Compound; System; Functional; Remark; ²⁵Mg principal hyperfine coupling constant of smallest magnitude [MHz]; Principal value of A(²⁵Mg) with the second-largest magnitude [MHz]; Largest-magnitude ²⁵Mg A-tensor eigenvalue [MHz]
rock-salt magnesium oxide; Ag-on-Mg substitution (Ag_Mg), charge 0, spin 1/2, about D4h symmetry, nucleus: Mg with 6 O at 2.09 to 2.13 Å, 2.99 Å from the atom with the most spin, mean of 8 alike; HSE06; the isotropic part lacks core polarization; 0.41; 0.67; 0.76